DFT results

We ran r2SCAN on a (021) slab of iron nickel boride Fe₂NiB [Pnma] and found that its surface energy is 2.55 J/m2.
We ran r²SCAN+rVV10 on a pyrochlore calcium pyroantimonate(211) slab (remark: may be polar) and found that its surface energy is 1.99 J/m2.
We ran r²SCAN+rVV10 on a thallium magnesium chloride(120) slab [Pnma] and found that its surface energy is 0.40 J/m2.
We ran r²SCAN+rVV10 on a (140) slab of potassium silver tantalum selenide KAg₂TaSe₄ [Ama2] and found that its surface energy is 0.23 J/m2.
We ran r2SCAN on the (100) surface of Ba3WN4 [Pbca] and found that its surface energy is 0.59 J/m2.
When a palladium silicide(101) slab [I4/mmm] is calculated with r2SCAN, the surface energy is 1.08 J/m2.
We ran r2SCAN on a (0001) slab of magnesium cobalt iodide Mg₂Co₂I [P6₃/mmc] and found that its surface energy is 0.06 J/m2.
We ran r2SCAN on a (100) slab of La₂Ni₂In intermetallic [Pbam] (no spin) and found that its surface energy is 1.08 J/m2.
We ran PBEsol on the (10-12) surface of LaCuSi [P63/mmc] and found that its surface energy is 1.13 J/m2.
Experimentally, ZnTe (F-43m) has a surface energy of 0.56 J/m² ((110) face, fracture energy, fracture experiments). When a wurtzite zinc telluride(213̄0) slab is calculated with r2SCAN, the surface energy is 0.28 J/m2.
When the (311) surface of ScNi4Zn [F-43m] (no spin) is calculated with RPBE, the surface energy is 1.68 J/m2.
When a sodium tellurite(001) slab [P2₁/c] is calculated with r2SCAN, the surface energy is 0.30 J/m2.
We ran r2SCAN on a Fe₄CoSiB₂(001) slab [I4/mcm] and found that its surface energy is 2.20 J/m2.
We ran r2SCAN on a (101̄1) slab of chromium aluminum carbide Cr₅Al₂C₃ [R3̄m] and found that its surface energy is 2.04 J/m2.
When a Sc₈Sb₄Se₃(010) slab [C2/m] is calculated with r2SCAN, the surface energy is 0.50 J/m2.
We ran r2SCAN on a (301) slab of Mg₈Sn intermetallic [I4/mmm] and found that its surface energy is 0.56 J/m2.
When the (110) surface of Hg2Sb2O7 [Fd-3m] is calculated with r²SCAN+rVV10 (remark: may be polar), the surface energy is 1.74 J/m2.
When a (110) slab of lead platinum sulfide PbPtS [P2₁3] is calculated with r2SCAN, the surface energy is 0.71 J/m2.
When the (111) surface of B2 YZn [Pm-3m] is calculated with r2SCAN, the surface energy is 1.29 J/m2.
We ran r2SCAN on a (0001) slab of hafnium zirconium nitride HfZr₄N [P6₃/mmc] and found that its surface energy is 1.86 J/m2.
We ran r²SCAN+rVV10 on an AgAlSiSe₄(100) slab [I4̄] and found that its surface energy is 0.76 J/m2.
When a (100) slab of paramelaconite (Cu₄O₃) is calculated with r2SCAN, the surface energy is 0.98 J/m2.
We ran r2SCAN on a (0001) slab of scandium zirconium oxide Sc₂Zr₅O₁₃ [R3] and found that its surface energy is 1.08 J/m2.
We ran PBEsol on a (111) slab of iron aluminum silicide Fe₅AlSi₄ [P4/mmm] (no spin) and found that its surface energy is 2.55 J/m2.